Relaxed structures from a DFT study of the gas-phase oxygen transfer Rh(acac)(cod) + N2O → RhO(acac)(cod) + N2; acac: acetylacetonate, cod: 1,5-cyclooctadiene

They can include metastable forms and fragments. Learned potentials proposed many of the starting structures.

A free molecule (13 C, 19 H, 3 O and 1 Rh atoms, triplet), relaxed in ωB97X-D3(BJ):
36
pbc="F F F"
Rh 0.036 0.786 1.659
C -1.598 4.678 0.5
H -2.26 4.797 1.371
H -0.689 5.265 0.7
H -2.097 5.067 -0.398
C -1.22 3.221 0.37
O -0.635 2.729 1.378
C -1.533 2.529 -0.821
H -2.046 3.079 -1.609
C -1.241 1.18 -1.047
C -1.636 0.533 -2.352
H -2.17 1.221 -3.02
H -2.268 -0.343 -2.141
H -0.73 0.159 -2.853
O -0.645 0.402 -0.228
C 0.225 -1.39 1.968
H -0.08 -1.417 3.019
C 1.499 -0.872 1.754
H 2.014 -0.57 2.671
C 2.482 -1.054 0.612
H 2.894 -2.075 0.696
H 3.326 -0.385 0.844
C 2.109 -0.775 -0.846
H 3.062 -0.69 -1.398
H 1.646 0.223 -0.92
C 1.258 -1.751 -1.612
H 1.259 -1.558 -2.694
C 0.519 -2.786 -1.203
H -0.014 -3.334 -1.99
C 0.258 -3.277 0.203
H -0.293 -4.227 0.125
H 1.195 -3.527 0.725
C -0.58 -2.313 1.072
H -1.258 -1.739 0.425
H -1.22 -2.907 1.742
O 0.431 1.123 3.299

A free molecule (13 C, 19 H, 3 O and 1 Rh atoms, singlet), relaxed in ωB97X-D3(BJ):
36
pbc="F F F"
Rh 0.688 0.271 -0.359
C -2.478 2.52 1.79
H -2.867 1.765 2.489
H -1.756 3.142 2.343
H -3.3 3.156 1.434
C -1.74 1.826 0.663
O -0.902 0.958 1.028
C -2.053 2.192 -0.668
H -2.823 2.952 -0.802
C -1.512 1.63 -1.831
C -2.047 2.063 -3.177
H -2.882 2.77 -3.092
H -2.373 1.174 -3.738
H -1.229 2.529 -3.747
O -0.59 0.751 -1.897
C 0.503 -1.812 -1.069
H -0.012 -1.687 -2.027
C -0.265 -1.706 0.075
H -1.327 -1.481 -0.06
C 0.153 -2.193 1.454
H 0.787 -3.086 1.346
H -0.746 -2.529 1.992
C 0.858 -1.115 2.3
H 1.475 -1.586 3.087
H 0.097 -0.51 2.81
C 1.711 -0.157 1.498
H 1.834 0.839 1.936
C 2.56 -0.502 0.452
H 3.288 0.252 0.136
C 2.823 -1.932 0
H 3.873 -2.011 -0.32
H 2.719 -2.609 0.859
C 1.911 -2.37 -1.157
H 2.345 -2.019 -2.107
H 1.874 -3.473 -1.227
O 1.401 1.99 -0.413

The products' complex (13 C, 19 H, 2 N, 3 O and 1 Rh atoms, singlet), relaxed in ωB97X-D3(BJ):
38
pbc="F F F"
Rh 0.211 0.071 0.574
C -4.015 0.131 -0.754
H -4.039 -0.679 -1.499
H -4.387 -0.283 0.197
H -4.677 0.948 -1.072
C -2.583 0.579 -0.547
O -1.75 -0.351 -0.375
C -2.305 1.968 -0.575
H -3.147 2.636 -0.753
C -1.041 2.557 -0.462
C -0.903 4.052 -0.639
H -0.163 4.254 -1.429
H -0.51 4.481 0.296
H -1.854 4.537 -0.894
O 0.062 1.958 -0.231
C 0.946 -0.885 -1.308
H 0.352 -0.369 -2.067
C 1.978 -0.174 -0.727
H 2.143 0.847 -1.087
C 3.086 -0.747 0.136
H 3.54 0.09 0.687
H 3.883 -1.163 -0.506
C 2.601 -1.8 1.146
H 3.318 -1.856 1.979
H 2.588 -2.802 0.693
C 1.223 -1.49 1.714
H 1.193 -1.098 2.736
C 0.033 -1.992 1.198
H -0.847 -1.966 1.849
C -0.103 -2.848 -0.042
H -1.159 -2.802 -0.344
H 0.111 -3.902 0.214
C 0.774 -2.394 -1.225
H 1.765 -2.87 -1.185
H 0.311 -2.744 -2.16
N 2.263 2.242 2.134
N 1.768 3.21 2.216
O -0.663 0.655 2.115
